Computed values

V3Ru2Fe2 (space group R-3m)
functional: GGA-PBEsol
formation energy: -0.16 eV/atom

ZrTaC (space group C2/m), (110) face, 9.1 Å thick layer
functional: HSE
calculated VBM–CBM gap: 0.00 eV

NbW5CN5 (space group Pm)
functional: r²SCAN
average volume per atom: 10.3 Å³ per atom

Mg3La3AuIn2 (space group P31m), Hg dopant on an In site, 1-in-12 replacement
functional: PET-OMat-S (machine-learned potential)
substitution energy: 0.05 eV

HfAg5 (space group P4/mmm)
functional: GGA-PBEsol
average volume per atom: 17.3 Å³ per atom

MnPdO4, nanosheet
functional: HSE
calculated width of the largest electronic gap close to E_F: 3.213 eV
calculated energy gap between occupied and unoccupied states: 3.213 eV
max. atomic spin moment m_s: 2.825 μ_B

BaNiSn2 (space group R-3m)
functional: PET-OMat-S (machine-learned potential)
bulk modulus: 48 GPa

VW8Mo4 (space group R-3m), (10-11) face, 11.4 Å thick layer
functional: GAM
work function Φ: 3.96 eV

PbZnTe2, nanosheet
functional: PBEsol+D3
remark: doubtful
CBM depth below vacuum: 4.35 eV

HfRuCoAl (space group F-43m)
functional: HSE
N(E) within ~0.4 eV of E_F: 0.029 states/eV per atom

HfWRuC (space group P-6m2), neutral C-site vacancy, 32-atom supercell, elemental reference states
functional: GGA-PBEsol
E_form: 1.90 eV

MoFe2Pt3 (space group P4/mmm)
functional: r²SCAN
single-crystal elastic constant C13: 168.8 GPa
single-crystal elastic constant C33: 359.3 GPa
single-crystal elastic constant C44: 123.7 GPa
max. atomic spin moment m_s: 3.289 μ_B
ν_VRH: 0.289
speed of sound (longitudinal, polycrystalline): 5.081 km s⁻¹